Calculated properties

* PtAgCu2 (R-3m), (11-20) surface, 6.8 Å film: BEEF-vdW work function 4.67 eV
* CuMgPd2, (110) slab, film thickness ~11 Å: HSE work function 4.13 eV
* MoNbS8W2 (Pmm2), neutral Nb_i, simulation box of 24 atoms: r2SCAN+D3(BJ) (remark: doubtful: the cells may differ in a second way, such as a distortion that only some of them made, so their differences needn't come from the stated change) largest shift of a host atom 0.970 Å
* Yb4Rh7As6 (Im-3m), neutral Yb vacancy, 34-atom cell: r²SCAN (remark: doubtful; 4f moments left out) net spin moment of the cell 0.000 μB
* Ga2IrLi (Fm-3m): GGA-PBEsol density of states within about 0.4 eV of the Fermi level 0.407 states/eV per atom
* Cu2MnPb3Sc3 (Amm2): N12 density of states within about 0.4 eV of the Fermi level 0.663 states/eV per atom, spin polarisation near the Fermi level -37.81 %, largest spin moment on one atom 3.323 μB
* B2Eu3O6 (R-3c), Al_B, substitution level 1/8: GGA-PBEsol lattice constant a 8.923 Å, lattice constant c 12.17 Å, mean distance from the doped site to its 3 nearest neighbours 1.809 Å, change in volume per atom -1.085 %
* BaIn3Zn (I4mm), neutral V_Ba, 25-atom cell, chemical potentials of the pure elements: MS0 (remark: doubtful: it includes the strain energy of another functional's geometry) defect formation energy 3.29 eV
* Hf2Mg2Pt3 (R-3m): MS-B86bl density of states within about 0.4 eV of the Fermi level 0.444 states/eV per atom
* CaCdO7V2 (C2): HSE shear modulus (Hill average) 31.37 GPa, Young's modulus (Hill average) 83.85 GPa, energy of mixing from Ca2V2O7 and Cd2V2O7 in the C2/m structure 1.806 meV/atom, Poisson's ratio (Hill average) 0.336, longitudinal speed of sound in a polycrystal 5.769 km/s, transverse speed of sound in a polycrystal 2.865 km/s
* BaLa4O9Sr2 (R3): HSE volume 18.8 Å³ per atom
* Li4Mg4Bi3As (P-43m): PET-OMAD-S (machine-learned potential) bulk modulus 35 GPa